First-principles data

| crystal | system | theory | remark | activation energy for reaction out of the adsorbed state from the Arrhenius equation at 400 °C [eV] | log₁₀ of the Arrhenius prefactor for the surface reaction starting from the adsorbed state, in s⁻¹, at 400 °C | log10 of the rate constant from the adsorbed state in s⁻¹ at 400 °C | lg(rf / s⁻¹) per site, reverse reaction excluded, T = 400 °C |
|---|---|---|---|---|---|---|---|
| clean W(110) | reaction [C2H3O2]* + MoCl5 → Cl* + [C2H3O2]MoCl4* at a full inhibitor layer of acetic acid (bound by AcOH → C2H3O2* + ½ H2; 7.4 per nm²), 1.48 nm² supercell, gas pressure 10 Pa | transition-state theory on r2SCAN+rVV10 | not checked against measurements; each molecule is taken to wait as the bound ion; the adsorbed precursor is ionized, so this holds only at about one per cell; with estimated vibrations | 2.88 | 11.4 | -10.2 | -10.5 |